| Formula | Symmetry | Theory | Remark | Result |
|---|---|---|---|---|
| rhombohedral Bi2GeS4 | No. 166 | HSE06 hybrid DFT | - | calculated direct band gap 1.27 eV; calculated E_g (with SOC) 0.79 eV |
| orthorhombic ordered In0.5Al0.5Cl2 | No. 19 | HSE06 hybrid DFT | - | calculated direct band gap 5.08 eV; calculated E_g (with SOC) 4.95 eV |
| monoclinic BiW2Se3SBr2Cl | No. 5 | HSE06 hybrid DFT | - | calculated direct band gap 1.82 eV |
| tetragonal ordered Cd0.5Zn0.5In2Se2S2 | No. 81 | HSE06 hybrid DFT | - | calculated direct band gap 2.18 eV |
| monoclinic Ca3TeO6 | No. 14 | HSE06 hybrid DFT | - | calculated direct band gap 5.74 eV |
| orthorhombic Ca8In2O11 | No. 63 | HSE06 hybrid DFT | - | calculated direct band gap 4.20 eV |
| Ac2O3 | P-3m1 | HSE06 hybrid DFT | - | calculated direct band gap 5.21 eV; calculated E_g (with SOC) 4.80 eV |
| cubic Nd2Ge2O7 | No. 227 | HSE06 hybrid DFT | 4f levels left out | calculated direct band gap 4.53 eV; calculated E_g (with SOC) 4.32 eV |